DFT results

Si, Sc interstitial, charge +1, spin 1, about C3v symmetry, nucleus: Si with 4 Si at 2.32 to 2.35 Å, 4.83 Å from the atom with the most spin, mean of 3 alike / DFT-HSE06 (remark: the ground state is unsure) / site spin magnetisation (Voronoi-cell integration): 0.004 electrons / site-projected net spin of s character (PAW sphere): 0.002 electrons / p-orbital spin population in the atom's PAW sphere: -0.003 electrons / d-orbital spin population in the atom's PAW sphere: 0.001 electrons
4H-SiC in P63mc, vacancy of Si next to interstitial H, 4H polytype, charge -2, spin 1/2, on the quasi-cubic site of Si, about C1 symmetry, nucleus: Si with 4 C at 1.84 to 1.90 Å, 1.84 Å from the atom with the most spin / DFT-HSE06 / site spin magnetisation (Voronoi-cell integration): 0.014 electrons / site-projected net spin of s character (PAW sphere): -0.003 electrons / p-orbital spin population in the atom's PAW sphere: -0.008 electrons / d-orbital spin population in the atom's PAW sphere: 0.013 electrons
monoclinic HfO2 in P2_1/c, monoclinic, Fe interstitial, charge -1, spin 1/2, about C1 symmetry, nucleus: Hf with 7 O at 2.08 to 2.28 Å and 1 Fe at 2.74 Å, 2.74 Å from the atom with the most spin / DD-PBE0 on HSE06 geometries / site spin magnetisation (Voronoi-cell integration): -0.104 electrons
beta-Si3N4 in P6_3/m, hexagonal, Sb-on-N substitution, charge -3, spin 1/2, on the N site with 3 Si at a mean 1.74 Å, about C1 symmetry, nucleus: Si with 2 N at 1.78 to 1.79 Å, 1 Sb at 2.39 Å and 1 Si at 2.40 Å, 2.39 Å from the atom with the most spin / r2SCAN on HSE06 geometries (remark: this charge is never the stable one) / site spin magnetisation (Voronoi-cell integration): 0.052 electrons
low quartz (SiO2), Pt-on-Si substitution, charge 0, spin 1, about C2 symmetry, nucleus: Si with 4 O at 1.61 to 1.63 Å, 3.17 Å from the atom with the most spin, mean of 2 alike / PBEsol on HSE06 geometries / site spin magnetisation (Voronoi-cell integration): 0.003 electrons
hexagonal La2O3 in P-3m1, interstitial O, charge +1, spin 1/2, about Ci symmetry, nucleus: La with 7 O at 2.28 to 2.73 Å, 2.55 Å from the atom with the most spin, mean of 2 alike / DD-PBE0 on HSE06 geometries (remark: this charge is never the stable one) / site spin magnetisation (Voronoi-cell integration): 0.009 electrons
ZnO, Ru-on-Zn substitution, charge +3, spin 1/2, about Cs symmetry, nucleus: Ru with 5 O at 1.77 to 2.08 Å, part of the defect and with the most spin / DD-PBE0 on HSE06 geometries / site spin magnetisation (Voronoi-cell integration): 0.712 electrons
AlN, O–vacancy complex (O_N–v_Al), charge 0, spin 1, about Cs symmetry, nucleus: Al with 4 N at 1.87 to 1.89 Å, 1.87 Å from the atom with the most spin, mean of 2 alike, the lower in isotropic coupling's size of 2 such / PBEsol on HSE06 geometries / site spin magnetisation (Voronoi-cell integration): 0.001 electrons